CuAu2Zn3 (space group #65) was studied in r2SCAN, where its electrons per atom (filled shells, Cu 3d) equals 9.8, its band centre from the Fermi level (filled shells, Cu 3d) equals -3.16 eV, its electrons per atom (filled shells, Au 5d) equals 9.8, its band centre from the Fermi level (filled shells, Au 5d) equals -5.32 eV, its electrons per atom (filled shells, Zn 3d) equals 10 and its band centre from the Fermi level (filled shells, Zn 3d) equals -7.90 eV. Within r2SCAN, hafnium disulphide (space group #11) is found to have an electrons per atom (filled shells, Hf 5d) of 2.6, an electrons per atom (filled shells, S 3p) of 4.6 and a band centre from the valence band top (filled shells, S 3p) of -2.71 eV. Within r2SCAN, Zr4Ru3Zn (space group Pmmm) is found to have an electrons per atom (filled shells, Zr 4d) of 3.0, a band centre from the Fermi level (filled shells, Zr 4d) of -2.63 eV, an electrons per atom (filled shells, Ru 4d) of 7.4, a band centre from the Fermi level (filled shells, Ru 4d) of -2.75 eV, an electrons per atom (filled shells, Zn 3d) of 9.9 and a band centre from the Fermi level (filled shells, Zn 3d) of -7.55 eV. K3Na2TcO6 (space group #12) was studied in r2SCAN, where its electrons per atom (filled shells, K 3p) equals 5.9, its band centre from the valence band top (filled shells, K 3p) equals -12.33 eV, its electrons per atom (filled shells, Tc 4d) equals 4.2, its band centre from the valence band top (filled shells, Tc 4d) equals -4.32 eV, its electrons per atom (filled shells, O 2p) equals 5.0 and its band centre from the valence band top (filled shells, O 2p) equals -1.54 eV. V2Pd8Al (space group #12) was studied in r2SCAN, where its electrons per atom (filled shells, V 3d) equals 3.7, its band centre from the Fermi level (filled shells, V 3d) equals -1.87 eV, its electrons per atom (filled shells, Pd 4d) equals 9.3, its band centre from the Fermi level (filled shells, Pd 4d) equals -3.15 eV, its electrons per atom (filled shells, Al 3p) equals 2.1 and its band centre from the Fermi level (filled shells, Al 3p) equals -3.80 eV. CoGeSe (space group #4) was studied in r2SCAN, where its electrons per atom (filled shells, Se 4p) equals 4.3 and its band centre from the valence band top (filled shells, Se 4p) equals -4.13 eV. Sc3Cu2Ge4 (space group #12) was studied in r2SCAN, where its electrons per atom (filled shells, Ge 4p) equals 3.2 and its band centre from the Fermi level (filled shells, Ge 4p) equals -3.49 eV. La4Rh2Cu (space group #8) was studied in r2SCAN, where its electrons per atom (filled shells, Cu 3d) equals 9.7 and its band centre from the Fermi level (filled shells, Cu 3d) equals -3.26 eV. C4H12CoO9 (space group Cc) was studied in r2SCAN+U+rVV10, where its electrons per atom (filled shells, O 2p) equals 4.9 and its band centre from the valence band top (filled shells, O 2p) equals -4.04 eV. CH6MnN10 (space group #14) was studied in r2SCAN+rVV10, where its electrons per atom (filled shells, H 1s) equals 0.5 and its band centre from the valence band top (filled shells, H 1s) equals -7.19 eV. Within r2SCAN, TiV2Se4 (space group Fdd2) is found to have an electrons per atom (filled shells, Ti 3d) of 2.7, a band centre from the valence band top (filled shells, Ti 3d) of -2.84 eV, an electrons per atom (filled shells, V 3d) of 3.8, a band centre from the valence band top (filled shells, V 3d) of -1.45 eV, an electrons per atom (filled shells, Se 4p) of 4.7 and a band centre from the valence band top (filled shells, Se 4p) of -3.50 eV. Within r2SCAN+U, SnW3(PO4)6 (space group #1) is found to have an electrons per atom (filled shells, P 3p) of 1.0, a band centre from the valence band top (filled shells, P 3p) of -7.22 eV, an electrons per atom (filled shells, O 2p) of 5.0 and a band centre from the valence band top (filled shells, O 2p) of -4.97 eV. Nb2V4Ga3N3 (space group #15) was studied in r2SCAN, where its electrons per atom (filled shells, Ga 4p) equals 2.3, its band centre from the Fermi level (filled shells, Ga 4p) equals -3.96 eV, its electrons per atom (filled shells, N 2p) equals 4.1 and its band centre from the Fermi level (filled shells, N 2p) equals -6.35 eV. Cm2SeF4 (space group #166) was studied in r2SCAN, where its electrons per atom (filled shells, F 2p) equals 5.5 and its band centre from the valence band top (filled shells, F 2p) equals -5.16 eV. Mn3Ni12In (space group P4/mmm) was studied in r2SCAN, where its electrons per atom (filled shells, Mn 3d) equals 5.7, its band centre from the Fermi level (filled shells, Mn 3d) equals -2.54 eV, its electrons per atom (filled shells, Ni 3d) equals 8.8, its band centre from the Fermi level (filled shells, Ni 3d) equals -2.02 eV, its electrons per atom (filled shells, In 5s) equals 1.3 and its band centre from the Fermi level (filled shells, In 5s) equals -6.81 eV. Ca2AuGa3 (space group #8) was studied in r2SCAN, where its electrons per atom (filled shells, Au 5d) equals 9.7, its band centre from the Fermi level (filled shells, Au 5d) equals -5.00 eV, its electrons per atom (filled shells, Ga 4s) equals 1.3, its band centre from the Fermi level (filled shells, Ga 4s) equals -6.53 eV, its electrons per atom (filled shells, Ga 4p) equals 2.6 and its band centre from the Fermi level (filled shells, Ga 4p) equals -2.74 eV. Y7AuS5 (space group #63) was studied in r2SCAN, where its electrons per atom (filled shells, Y 4d) equals 2.1, its electrons per atom (filled shells, Au 5d) equals 9.5, its band centre from the Fermi level (filled shells, Au 5d) equals -4.98 eV, its electrons per atom (filled shells, S 3p) equals 4.6 and its band centre from the Fermi level (filled shells, S 3p) equals -5.46 eV. C8H7NO3S (space group #11) was studied in r2SCAN+rVV10, where its electrons per atom (filled shells, N 2p) equals 3.5, its band centre from the valence band top (filled shells, N 2p) equals -4.58 eV, its electrons per atom (filled shells, S 3p) equals 1.7 and its band centre from the valence band top (filled shells, S 3p) equals -7.06 eV. NiPt2Te4 (space group #12) was studied in r2SCAN, where its electrons per atom (filled shells, Te 5p) equals 4.1 and its band centre from the Fermi level (filled shells, Te 5p) equals -4.20 eV. Within r2SCAN+U, AgPuF6 (space group #163) is found to have an electrons per atom (filled shells, Ag 4d) of 9.8, a band centre from the valence band top (filled shells, Ag 4d) of -0.74 eV, an electrons per atom (filled shells, Pu 6d) of 1.2, a band centre from the valence band top (filled shells, Pu 6d) of -4.64 eV, an electrons per atom (filled shells, Pu 5f) of 4.5 and a band centre from the valence band top (filled shells, Pu 5f) of -2.86 eV. titanium(I) fluoride (space group #156) was studied in r2SCAN+U+rVV10, where its electrons per atom (filled shells, Ti 3d) equals 2.6 and its electrons per atom (filled shells, F 2p) equals 5.6. SrAuO2 (space group #51) was studied in r2SCAN, where its electrons per atom (filled shells, Au 5d) equals 9.2, its band centre from the Fermi level (filled shells, Au 5d) equals -4.35 eV, its electrons per atom (filled shells, O 2p) equals 5.1 and its band centre from the Fermi level (filled shells, O 2p) equals -3.70 eV. Within r2SCAN, Zr2CuAl3 (space group P63/mmc) is found to have an electrons per atom (filled shells, Zr 4d) of 3.2, a band centre from the Fermi level (filled shells, Zr 4d) of -1.67 eV, an electrons per atom (filled shells, Cu 3d) of 9.7, a band centre from the Fermi level (filled shells, Cu 3d) of -3.52 eV, an electrons per atom (filled shells, Al 3p) of 2.4 and a band centre from the Fermi level (filled shells, Al 3p) of -3.25 eV. Within r2SCAN, Ca2NiPd3Ge4 (space group P-4m2) is found to have an electrons per atom (filled shells, Ni 3d) of 8.9, a band centre from the Fermi level (filled shells, Ni 3d) of -1.86 eV, an electrons per atom (filled shells, Pd 4d) of 9.3, a band centre from the Fermi level (filled shells, Pd 4d) of -3.79 eV, an electrons per atom (filled shells, Ge 4s) of 1.5 and a band centre from the Fermi level (filled shells, Ge 4s) of -8.84 eV. Within r2SCAN, MgPdF6 (space group #163) is found to have an electrons per atom (filled shells, Pd 4d) of 7.5, a band centre from the valence band top (filled shells, Pd 4d) of -3.43 eV, an electrons per atom (filled shells, F 2p) of 5.6 and a band centre from the valence band top (filled shells, F 2p) of -2.74 eV. ScPoBr (space group #59) was studied in r2SCAN+rVV10, where its electrons per atom (filled shells, Sc 3d) equals 1.6, its band centre from the valence band top (filled shells, Sc 3d) equals -3.06 eV, its electrons per atom (filled shells, Po 6p) equals 4.6, its band centre from the valence band top (filled shells, Po 6p) equals -2.57 eV, its electrons per atom (filled shells, Br 4p) equals 5.4 and its band centre from the valence band top (filled shells, Br 4p) equals -4.17 eV. Sc5ZrCu4 (space group #123) was studied in r2SCAN, where its electrons per atom (filled shells, Sc 3d) equals 1.9, its band centre from the Fermi level (filled shells, Sc 3d) equals -1.70 eV, its electrons per atom (filled shells, Zr 4d) equals 3.3, its band centre from the Fermi level (filled shells, Zr 4d) equals -1.00 eV, its electrons per atom (filled shells, Cu 3d) equals 9.7 and its band centre from the Fermi level (filled shells, Cu 3d) equals -3.36 eV. Within r2SCAN, Au2Zn8Ga (space group #12) is found to have an electrons per atom (filled shells, Ga 4p) of 3.3 and a band centre from the Fermi level (filled shells, Ga 4p) of -3.82 eV. Within r2SCAN, Ni5RhZn6 (space group #65) is found to have an electrons per atom (filled shells, Ni 3d) of 9.1, a band centre from the Fermi level (filled shells, Ni 3d) of -1.81 eV, an electrons per atom (filled shells, Rh 4d) of 8.8, a band centre from the Fermi level (filled shells, Rh 4d) of -2.65 eV, an electrons per atom (filled shells, Zn 3d) of 10 and a band centre from the Fermi level (filled shells, Zn 3d) of -7.41 eV. Within r2SCAN, V2Ru2Ga (space group #63) is found to have an electrons per atom (filled shells, V 3d) of 3.8, a band centre from the Fermi level (filled shells, V 3d) of -2.25 eV, an electrons per atom (filled shells, Ru 4d) of 7.3, a band centre from the Fermi level (filled shells, Ru 4d) of -3.12 eV, an electrons per atom (filled shells, Ga 4s) of 1.1 and a band centre from the Fermi level (filled shells, Ga 4s) of -7.73 eV. Within r2SCAN+rVV10, Ag2HgSnSe2S2 (space group #5) is found to have an electrons per atom (filled shells, Sn 5p) of 2.0, an electrons per atom (filled shells, Se 4p) of 4.7, a band centre from the valence band top (filled shells, Se 4p) of -2.83 eV, an electrons per atom (filled shells, S 3p) of 4.8 and a band centre from the valence band top (filled shells, S 3p) of -3.19 eV. Within r2SCAN, Sc6FeGe2 (space group #189) is found to have an electrons per atom (filled shells, Ge 4p) of 3.5 and a band centre from the Fermi level (filled shells, Ge 4p) of -2.30 eV.